{"compound": "LiBC", "space_group": "P63/mmc", "method": "PET-OMAD-S (machine-learned potential)", "cell volume per atom [Å^3/atom]": 7.5}
{"compound": "In2AlAs3", "space_group": "P3m1", "method": "PBEsol", "cell volume per atom [Å^3/atom]": 26.3}